Simulation summary

Mn<sub>4</sub>ZrTiSe<sub>8</sub> in #2 / hybrid DFT (HSE06) / net magnetic moment μ 1.43 μB per atom